Q: What does DFT-PBEsol give for hexagonal CdTe (P6$_{3}$mc) (+1% uniaxial strain along [1-100], other dimensions held)?
A: The effective mass of electrons is 0.06 mₑ.
When unstrained CdTe (F-43m) is measured, the electron mass is 0.1 m_e (298 K).

Q: What does DFT-r2SCAN give for tetragonal FePdCo$_{2}$ (I4/mmm) (+2.4% biaxial strain in the (001) plane)?
A: The density of states within about 0.2 eV of the Fermi energy is 0.730 states/eV per atom, the ⟨v$_{F}$⟩ is 3.949 10⁵ m/s, the spin polarisation in the vicinity of the Fermi level is -66.32 %, the largest local magnetic moment (spin contribution) is 3.046 μB, the E$_{strain}$ is 7.749 meV per atom and the direction-averaged in-plane stress σ$_{ip}$ (positive for tension) is 3.899 GPa.

Q: What does rev-vdW-DF2 give for monoclinic BaSn$_{3}$O$_{4}$ (Cm)?
A: The average volume per atom is 18 A^3/atom.

Q: What does DFT-r2SCAN give for rhombohedral AlCu (R$\bar{3}$m) (remark: doubtful: it includes the strain energy of another functional's geometry)?
A: The structural energy difference relative to the P$\bar{1}$ form is 114.7 meV per atom.